Formula & Space group & Method & Elastic shear modulus [GPa] & Modulus of elasticity in tension [GPa] \\
\hline
MgGa2GeP4 & I-4 & r2SCAN & 45 & 113 \\
LaNd$_3$Ga$_4$O$_{12}$ & Pm, no. 6 & r2SCAN & 90 & 232 \\